Task: estimate the DFT-r2SCAN result for monoclinic SnPb$_{3}$S$_{4}$ in C2/c, No. 15.
Answer: E − E(C2/m order, 42% unlike pairs) -0.027 meV per atom